Simulation summary

We ran PBE on Ta2Si(101) (I4/mcm) (d_slab = 9.7 Å) (remark: doubtful: it includes the strain energy of another functional's geometry) and found that its surface energy is 2.62 J/m².

When Sn4Ge3(001) (C2/m) (d_slab = 12.1 Å) is calculated with LDA (VWN) (remark: doubtful: it includes the strain energy of another functional's geometry), the surface energy is 0.45 J/m².

We ran r2SCAN on the (10-10) surface of TaNb5N6 (P-62m) (4.4 Å film) and found that its surface energy is 3.21 J/m².

We ran EAM (force field) on the (11-20) surface of CuAl7 (R-3m) (5.7 Å film) and found that its surface energy is 1.12 J/m².

We ran PBE+D3 on ordered K0.4Na0.6Cl(100) (I4/mmm) (d_slab = 8.4 Å) (remark: doubtful: it includes the strain energy of another functional's geometry) and found that its surface energy is 0.37 J/m².

When CaB6(110) (Pm-3m) (d_slab = 5.8 Å) is calculated with PET-MAD-S 1.6 (machine-learned potential), the surface energy is 3.43 J/m².

When the (001) surface of rock-salt HfC (Fm-3m) (16.3 Å film) is calculated with PBE, the surface energy is 1.71 J/m². Experiment gives HfC (phase not stated) a mean surface energy of 2.13 J/m² (1723 K, multiphase equilibrium).

When Co2PdNi(11-20) (R-3m) (d_slab = 3.8 Å) is calculated with PBEsol, the surface energy is 2.40 J/m².

We ran PBE on the (11-20) surface of VMoN2 (P63/mmc) (5.6 Å film) (remark: doubtful: it includes the strain energy of another functional's geometry) and found that its surface energy is 2.62 J/m².

We ran PBE on the (001) surface of galena (PbS) (d_slab = 9.0 Å) and found that its surface energy is 0.23 J/m².

When zinc-blende GaBi(110) (d_slab = 11.2 Å) is calculated with PBEsol, the surface energy is 0.42 J/m².

We ran PBEsol on ordered W0.5Mo0.5Si2(100) (Cmmm) (d_slab = 4.5 Å) (remark: doubtful: it includes the strain energy of another functional's geometry) and found that its surface energy is 2.46 J/m².

We ran MACE-MPA-0 (machine-learned potential) on the (010) surface of Mg4ZnO5 (Immm) (6.3 Å film) and found that its surface energy is 0.78 J/m².

When the (001) surface of MgZnO2 (I41/amd) (8.5 Å film) is calculated with rigid-ion Morse (force field), the surface energy is 1.06 J/m².

When ZrNiSi2(100) (Pmn2_1) (d_slab = 7.7 Å) is calculated with PET-OMat-S (machine-learned potential), the surface energy is 1.38 J/m².

We ran PBEsol on WC-type NbN(11-20) (d_slab = 4.4 Å) (remark: doubtful: it includes the strain energy of another functional's geometry) and found that its surface energy is 3.22 J/m².

We ran PBE on the (100) surface of FeCo2Ni2 (C2/m) (10.6 Å film) (remark: doubtful: it includes the strain energy of another functional's geometry) and found that its surface energy is 2.83 J/m².

We ran SevenNet-0 (machine-learned potential) on the (100) surface of Bi2O2S (I4/mmm) (7.6 Å film) and found that its surface energy is 0.31 J/m².

When rock-salt ZnO(001) (d_slab = 12.8 Å) is calculated with PBEsol, the surface energy is 0.76 J/m².

We ran MACE-MPA-0+D3(BJ) (machine-learned potential) on CuPt-ordered InSb0.5As0.5(11-20) (d_slab = 9.1 Å) and found that its surface energy is 0.57 J/m².

When PtSn4(001) (Ccce) (d_slab = 12.8 Å) is calculated with PET-OMat-S (machine-learned potential), the surface energy is 0.54 J/m².

We ran MACE-MPA-0 (machine-learned potential) on the (100) surface of PdAuSn8 (C222) (9.9 Å film) and found that its surface energy is 0.50 J/m².

When SnF2(001) (P4_12_12) (d_slab = 8.5 Å) is calculated with LDA (remark: doubtful: it includes the strain energy of another functional's geometry), the surface energy is 0.35 J/m².

When Si2CGe(100) (Pmn2_1) (d_slab = 8.6 Å) is calculated with PET-OMAD-S (machine-learned potential), the surface energy is 1.24 J/m².